DFT results

- substitutional Sn (Ni site) at the (110) twin boundary of NiSi in the MnP structure, 1.47 solute atoms per nm²: r2SCAN meta-GGA shortest Sn-Si distance 2.57 Å, shortest Sn-Ni distance 2.63 Å, Bader charge of the Sn solute 0.38 e, expansion normal to the boundary, relative to the clean one 0.19 Å